{"compound": "Hf(NH)Cl3 on Hf/N-terminated HfN(100)", "method": "rev-vdW-DF2", "nearest surface N distance from adsorbate Hf [angstrom]": 2.10, "minimum Hf-Hf bond length between adsorbate and surface [angstrom]": 3.06, "nearest surface Hf distance from adsorbate Cl [angstrom]": 2.62, "nearest surface Hf distance from adsorbate N [angstrom]": 2.13, "longest Hf-Cl bond length in the adsorbate [angstrom]": 2.61, "Hf–N bond length in the adsorbate [angstrom]": 1.98}